{"formula": "N occupying the oxygen site in amorphous 1:3:2 In-Ga-Zn oxide", "case": "at an O site with original bond lengths of 1.86 and 1.89 Å (Ga–O) and 2.19 Å (In–O), EF at the CBM, relative to ½N2 and ½O2", "xc": "r2SCAN", "remark": "a learned potential made the glass; not checked against measurements, and a related check on crystals missed; a single hole may be bound too weakly; one site in one model", "formation energy (charge 0) [eV]": 5.00}
{"formula": "Cl occupying the oxygen site in amorphous 1:4:1 In-Ga-Zn oxide", "case": "½Cl2 and ½O2 reservoirs, electron chemical potential at the CBM, O site with Ga/Zn/In bonds of 1.82/1.96/2.08 Å in the defect-free cell", "xc": "DD-PBE0", "remark": "a learned potential made the glass; not checked against measurements; one site in one model; includes a lasting rearrangement of the glass", "formation energy (charge -1) [eV]": 2.68}
{"formula": "IrOCp adsorbed on Ir(211)", "xc": "RPBE//rev-vdW-DF2", "remark": "the same calculation in rev-vdW-DF2 missed its lab check; some starts fell apart, so it may be short-lived", "formation energy (against Ir(s), CH4(g), H2O(g) and H2(g)) [eV]": 6.41}
{"formula": "substitutional F on the O site in amorphous Ga-Zn-O (Ga:Zn = 5:1)", "case": "in place of an O atom that had three Ga neighbors at 1.84, 1.92 and 1.96 Å, Fermi level at the bottom of the conduction band, with 1/2 F2 and 1/2 O2 as references", "xc": "DD-PBE0", "remark": "a learned potential made the glass; not checked against measurements; one site in one model", "formation energy (charge +1) [eV]": 0.61, "formation energy (charge -1) [eV]": 0.50}
{"formula": "Ni(CO)2 adspecies on the Si termination of NiSi2(111)", "xc": "r2SCAN+rVV10//rev-vdW-DF2", "remark": "the same calculation in rev-vdW-DF2 missed its lab check", "formation energy (against Ni(s), CH4(g), H2O(g) and H2(g)) [eV]": 3.52}
{"formula": "adsorbed CH2CHCHCHCHCHCC on Cu(111)", "xc": "optB88-vdW//rev-vdW-DF2", "remark": "the same calculation in rev-vdW-DF2 missed its lab check", "formation energy (against CH4(g) and H2(g)) [eV]": 10.20}
{"formula": "F occupying the oxygen site in amorphous 10:1:1 In-Ga-Zn oxide", "case": "in place of an O atom that had three In neighbors at 2.09, 2.15 and 2.18 Å, Fermi level at the bottom of the conduction band, with 1/2 F2 and 1/2 O2 as references", "xc": "HSE06", "remark": "a learned potential made the glass; not checked against measurements; one site in one model", "formation energy (charge +1) [eV]": -1.43}
{"formula": "near-interfacial H_i defect in an a-HfO2/a-InGaZn4O7 stack", "case": "1.8 Å into the amorphous HfO2 from interface 1, bonded to 1 O in charge +1 and to 1 Ga + 1 Zn in charge -1, EF at the VBM of amorphous InGaZn4O7, vs. H2 molecules", "xc": "r2SCAN", "remark": "one site in one model; its depth differs with its charge; not checked against measurements", "formation energy (charge -1) [eV]": 2.68}